First-principles data

1. Rh3Cu3Al2 (R-3m), at 8 GPa: PBE density of states within about 0.2 eV of the Fermi energy 0.716 states/eV per atom
2. GaNiO3 (R-3): PBEsol (remark: not the ground state) density of states within about 0.2 eV of the Fermi energy 0.720 states/eV per atom, maximum local spin moment 0.704 μ_B
3. ZrNiGe2 (Pmn2_1): rSCAN density of states within about 0.2 eV of the Fermi energy 0.394 states/eV per atom
4. Si3CGe2 (P3m1), biaxially strained by -3% in the (0001) plane: PBEsol density of states within about 0.2 eV of the Fermi energy 0.224 states/eV per atom, strain energy 18.67 meV/atom, average in-plane stress (tensile positive) -5.263 GPa
5. CdHgAsCl (P3m1), pressurized to 1 GPa: LDA density of states within about 0.2 eV of the Fermi energy 0.179 states/eV per atom
6. HfW2N3 (P-3m1), pressurized to 8 GPa: PBE density of states within about 0.2 eV of the Fermi energy 0.404 states/eV per atom
7. PdRuGe (P6_3/mmc): PBEsol density of states within about 0.2 eV of the Fermi energy 0.777 states/eV per atom
8. SnZr2CGe2 (P3m1): optB86b-vdW density of states within about 0.2 eV of the Fermi energy 0.576 states/eV per atom